Computed values

SnCSi14 (P-42m) / PBE / computed E$_{LUMO}$ − E$_{HOMO}$ 0.120 eV
Nb$_{3}$TaP$_{4}$ (C2) / LDA / computed E$_{LUMO}$ − E$_{HOMO}$ 0.000 eV
InSe (Pnnm), P substitutional on Se, 1 in 16 / PBEsol (remark: doubtful) / computed E$_{LUMO}$ − E$_{HOMO}$ 0.000 eV
Ga$_{5}$InAs$_{3}$Sb$_{3}$ (P3m1), Se substitutional on Sb (site 2 of 3), 1 in 9 / PBEsol / computed E$_{LUMO}$ − E$_{HOMO}$ 0.000 eV
TiO$_{2}$ (Imma), N substitutional on O (site 1 of 2), under +3% of biaxial strain in the (100) plane, 2.78% N / HSE03 / computed E$_{LUMO}$ − E$_{HOMO}$ 2.058 eV / total spin magnetic moment of the cell 1 μ_B / maximum site-projected spin moment 0.598 μ_B
Bi$_{4}$Se$_{3}$Te$_{3}$ (Cm), Si substitutional on Bi (site 3 of 4), 1 in 12 / LDA (remark: doubtful: the moment doesn't fit the electron count, so bands are partly filled on this k-mesh) / computed E$_{LUMO}$ − E$_{HOMO}$ 0.000 eV
Al$_{2}$PAs (P3m1), neutral antisite P on the Al sublattice (next to 3 As and 1 P), under +1.2% of biaxial strain in the (0001) plane, 36-atom cell / PBE / computed E$_{LUMO}$ − E$_{HOMO}$ 0.573 eV
alpha-GeTe (R3m), Au substituting for Ge, under -1.6% of biaxial strain in the (0001) plane, 12.5% Au / PBE (remark: doubtful: it relaxed to a cell whose proportions differ from the given one's by over 8%) / computed E$_{LUMO}$ − E$_{HOMO}$ 0.000 eV
delafossite CuAlO2 (R-3m), Au substituting for Al, 1 in 7 / HSE06 / computed E$_{LUMO}$ − E$_{HOMO}$ 1.715 eV / total spin magnetic moment of the cell 2 μ_B / maximum site-projected spin moment 0.854 μ_B
chalcopyrite SnCdAs$_{2}$ / r2SCAN+rVV10 / computed E$_{LUMO}$ − E$_{HOMO}$ 0.000 eV
Mo2S2SeTe (P3m1), neutral Mo vacancy (site 4 of 4), 36-atom cell / optB86b-vdW / computed E$_{LUMO}$ − E$_{HOMO}$ 0.000 eV
GaIn$_{3}$P$_{2}$As$_{2}$ (Pm), neutral P interstitial, 32-atom cell / PBEsol (remark: doubtful: the moment doesn't fit the electron count, so bands are partly filled on this k-mesh) / computed E$_{LUMO}$ − E$_{HOMO}$ 0.000 eV